Computed values

## Ge1 Mn8 Ru4 Si3 (P-43m)
rev-vdW-DF2 results
remark: doubtful: it includes the strain energy of another functional's geometry
ΔE_mix vs. F-43m Mn2RuSi and F-43m Mn2RuGe: 2.033 meV/atom